Computed values

1. Ca4As7P [Cm, monoclinic]: MACE-MPA-0 (machine-learned potential) polycrystalline shear modulus in the Voigt-Reuss-Hill approximation 25.54 GPa, isotropic Young's modulus in the Voigt–Reuss–Hill (VRH) scheme 65.10 GPa, highest zone-center phonon frequency of the computed cell 226.4 cm-1, excess enthalpy over a mechanical mixture of P21/m CaAs2 and P21/m CaP2 9.108 meV per atom, Hill-averaged Poisson ratio 0.274, speed of sound (longitudinal, polycrystalline) 4.334 km/s
2. AgNi2GaF8 [Cmmm]: SevenNet-0 (machine-learned potential) polycrystalline shear modulus in the Voigt-Reuss-Hill approximation 25.53 GPa, isotropic Young's modulus in the Voigt–Reuss–Hill (VRH) scheme 70.01 GPa, Hill-averaged Poisson ratio 0.371, speed of sound (longitudinal, polycrystalline) 5.048 km/s, vt (polycrystal) 2.285 km/s, Debye temperature ΘD from the average sound velocity 329.2 K
3. La3AgAu [Cmcm, orthorhombic]: MACE-MPA-0 (machine-learned potential) polycrystalline shear modulus in the Voigt-Reuss-Hill approximation 16.55 GPa, isotropic Young's modulus in the Voigt–Reuss–Hill (VRH) scheme 43.83 GPa, highest zone-center phonon frequency of the computed cell 95.37 cm-1, excess enthalpy over a mechanical mixture of I4/mmm La3Au2 and I4/mmm La3Ag2 2.530 meV per atom, Hill-averaged Poisson ratio 0.325, speed of sound (longitudinal, polycrystalline) 2.790 km/s
4. Mg2YCu2Ge2 [R-3m]: MACE-MPA-0 (machine-learned potential) polycrystalline shear modulus in the Voigt-Reuss-Hill approximation 47.39 GPa, isotropic Young's modulus in the Voigt–Reuss–Hill (VRH) scheme 116.0 GPa, elastic tensor component C11 156.8 GPa, elastic tensor component C12 47.25 GPa, elastic tensor component C13 35.85 GPa, elastic tensor component C33 98.63 GPa
5. Sc8Pd4AgHgIn2 [P2/m]: SevenNet-l3i5 (machine-learned potential) polycrystalline shear modulus in the Voigt-Reuss-Hill approximation 14.06 GPa, isotropic Young's modulus in the Voigt–Reuss–Hill (VRH) scheme 39.91 GPa, highest zone-center phonon frequency of the computed cell 217.0 cm-1, excess enthalpy over a mechanical mixture of R-3m Sc4Pd2AgIn and R-3m Sc4Pd2HgIn 2.747 meV per atom, Hill-averaged Poisson ratio 0.420, speed of sound (longitudinal, polycrystalline) 3.858 km/s
6. LaPdAg2In4 [R-3m, rhombohedral]: MACE-MPA-0 (machine-learned potential) polycrystalline shear modulus in the Voigt-Reuss-Hill approximation 15.98 GPa, isotropic Young's modulus in the Voigt–Reuss–Hill (VRH) scheme 44.11 GPa, elastic tensor component C11 98.01 GPa, elastic tensor component C12 53.17 GPa, elastic tensor component C13 43.07 GPa, elastic tensor component C33 81.08 GPa
7. KAuCdS2 [P2/c]: PET-OMat-S (machine-learned potential) polycrystalline shear modulus in the Voigt-Reuss-Hill approximation 8.20 GPa, isotropic Young's modulus in the Voigt–Reuss–Hill (VRH) scheme 21.54 GPa, Hill-averaged Poisson ratio 0.313, speed of sound (longitudinal, polycrystalline) 2.461 km/s, vt (polycrystal) 1.284 km/s, Debye temperature ΘD from the average sound velocity 141.6 K
8. Sr3GeN3 [R-3, rhombohedral]: MACE-MPA-0 (machine-learned potential) polycrystalline shear modulus in the Voigt-Reuss-Hill approximation 36.26 GPa, isotropic Young's modulus in the Voigt–Reuss–Hill (VRH) scheme 90.27 GPa, elastic tensor component C11 115.2 GPa, elastic tensor component C12 37.84 GPa, elastic tensor component C13 31.31 GPa, elastic tensor component C33 101.2 GPa